Computed values

* wurtzite AlN [No. 186], Sc–Ti complex (Sc_Al–Ti_Al), charge -1, spin 1, about Cs symmetry, nucleus: Al with 4 N at 1.81 to 1.91 Å, 3.18 Å from the atom with the most spin, mean of 2 alike: DFT-HSE06 (remark: the isotropic part lacks core polarization) principal ²⁷Al hyperfine value (smallest in size) 7.36 MHz, principal ²⁷Al hyperfine value (middle in size) 8.15 MHz, principal ²⁷Al hyperfine value (largest in size) 9.82 MHz